Simulation summary

substitutional Zn on Al sites at the Σ3 (111)[11̄0] STGB in CsCl-structured NiAl, number of solute atoms per unit GB area = 1.76 nm⁻² by DFT (r2SCAN) (remark: the solute's site lies off the boundary plane) -> minimum Zn–Ni separation 2.37 angstrom, minimum Zn–Al separation 2.80 angstrom, QTAIM (Bader) atomic charge of the Zn solute 0.14 e, change in grain boundary normal expansion with respect to the clean boundary -0.01 angstrom